First-principles data

- Si(111), with one H on each top Si atom, etch step (*Si)GeF3 + HCl(g) → *SiH + GeClF3(g) (HCl breaking the last Ge-Si back bond), 1.15 nm² cell: rev-vdW-DF2//r2SCAN+rVV10 (remark: not checked against measurements) energy change on adsorption of the intact reactant (negative if bound) -0.26 eV, E_rxn (non-interacting products minus non-interacting reactants) 0.31 eV, E(adsorbed products) − E(separated reactants) 0.09 eV, desorption energy E_des of the volatile product 0.22 eV
- amorphous SiO2 with 1.4 free OH per nm², etch step (*O)3Si(OH) + HCl(g) → (*O)3SiCl + H2O(g) (HCl replacing OH), at the Si that starts bonded to O at 1.62, O at 1.63, O at 1.65 and O at 1.66 Å, whose 1.62 Å bond breaks, 1.45 nm² cell: HSE06-D3(BJ)//r2SCAN+rVV10 with a ωB97M-V cluster correction (remark: not checked against measurements; one patch of a glass that a learned potential made; one site of one small amorphous model; the surface is metastable, as it has a lower form) energy change on adsorption of the intact reactant (negative if bound) -0.36 eV, E_rxn (non-interacting products minus non-interacting reactants) 0.13 eV, E(adsorbed products) − E(separated reactants) 0.07 eV, desorption energy E_des of the volatile product 0.06 eV